Computed values

1. LiPb2InS4 [C2/m]: r2SCAN+rVV10 frequency of the lowest-lying optical mode 52 cm^-1, highest optical phonon frequency for q → 0 including the nonanalytic term 291 cm^-1
2. Tl2Rh3S2 [R-3m, #166]: r2SCAN meta-GGA intraband plasma energy at the r2SCAN level 2.98 eV, ρ(300 K) for 8 nm × 8 nm wire from r2SCAN 92.9 micro-ohm cm, phonon-limited resistivity at 77 K from the Ziman formula (r2SCAN) 17.75 micro-ohm cm, temperature coefficient of resistivity (TCR) due to electron-phonon scattering at 300 K, calculated with r2SCAN 0.35 % per K, Drude relaxation time at 300 K 6.0 fs, ratio of the largest to the smallest principal resistivity calculated with r2SCAN 1.36
3. CuCdCl3 [R-3c]: r2SCAN+rVV10 V/N 22.1 Å^3/atom
4. V2TiCa2F18 [P-1, #2]: r2SCAN meta-GGA E_form -3.45 eV atom⁻¹
5. RaTeI [Pma2, #28]: r2SCAN+rVV10 V/N 41.9 Å^3/atom
6. CsKMg2F6 [Pm-3m]: r2SCAN meta-GGA mean linear thermal expansion coefficient at 300 K within the full quasi-harmonic approximation (r2SCAN) 22.3 ppm/°C, degree of cancellation of the positive thermal expansivity contribution by negative-γ phonon modes at T = 300 K (r2SCAN meta-GGA) 0.0 %
7. Li2IBr [I-42d, #122]: HSE06 hybrid DFT calculated VBM–CBM gap 5.45 eV
8. BaPtSb [P-6m2]: r2SCAN+rVV10 theoretical density 8.57 g cm⁻³, cohesive energy E_c 4.79 eV atom⁻¹, electronic density of states at the Fermi level N(E_F) 0.604 per eV per atom